Simulation summary

At the r²SCAN+U level, an orthorhombic Cr2SiO4(001) slab in Fddd, no. 70 (2 O termination above Cr2Si) shows an outward relaxation of surface O atoms relative to the slab center of -0.10 Å. At the r²SCAN level, the (021) surface of YPdZn2 in Cmcm (ending in Y over Zn) shows an outward relaxation of surface Y atoms relative to the slab center of -0.24 Å. At the r²SCAN+rVV10 with HSE06 band edges level, a Li_Zn center in tetragonal ZnCdMg2Se4 in I-42m, no. 121 shows a no. of unpaired e⁻ (charge +1) of 0.00, a no. of unpaired e⁻ (charge 0) of 1 and a no. of unpaired e⁻ (charge -1) of 0.00. According to r²SCAN+U, the (001) surface of ZnMoF5 in C2/c (ending in half a plane of ZnF over F) has a γ_surf of 0.98 J m-2.